First-principles data

PBEsol predicts that a Zn-on-Co substitution (ZnCo) in CsCo2Se2 (I4/mmm) (10% Zn doping) has a density of states within about 0.4 eV of the Fermi level of 0.832 states/eV per atom, a spin polarisation near the Fermi level of 2.86 %, a net spin moment of the cell of 10.13 μB and a largest spin moment on one atom of 1.110 μB.
HSE06 gives a neutral vacancy on the O sublattice (VO) (site 2 of 9) in YZr4O9 (P1) (28-atom supercell) a density of states within about 0.4 eV of the Fermi level of 0.032 states/eV per atom.
r2SCAN+SOC gives Si substituting for Al in NiAs-type AlAs (P63/mmc) (1 in 18) a density of states within about 0.4 eV of the Fermi level of 0.159 states/eV per atom.
r2SCAN predicts that La3In2 (Immm) has a density of states within about 0.4 eV of the Fermi level of 0.797 states/eV per atom.